First-principles data

PBE0-D3(BJ) gives the gas-phase reaction Zr(OMe)4 → ZrH(OMe)3 + HCHO (remark: not checked against measurements) a ΔH_rxn at 298 K of 259.3 kJ/mol and a reaction entropy at a temperature of 298 K and a pressure of 1 bar of 159 J/(mol K).
CCSD(T)//PBE0-D3(BJ) gives the gas-phase reaction SiCl3N(C(CH3)(NCH3))(CH3) → SiCl3NC(CH3)(NCH3) + CH3 (remark: not checked against measurements) a Δ_rH(298 K) of 358.7 kJ/mol.
DFT (r2SCAN) predicts that interstitial H in C (Fd-3m) (net spin 0 μB at charge +1 and 1 μB at charge 0) (remark: such values missed their lab check) has an emission bandwidth at 0 K for electron capture by a center of charge +1 of 0.71 eV and a spectral width of the emission at T = 0 K (h⁺ capture, initial q = 0) of 0.15 eV.
r²SCAN-D4//ωB97X-D3(BJ) gives gaseous ZnMe(SMe) (name: (methanethiolato)(methyl)zinc) (remark: not checked against measurements) a vertical ionization energy of 8.58 eV and a first adiabatic ionization energy of 8.44 eV.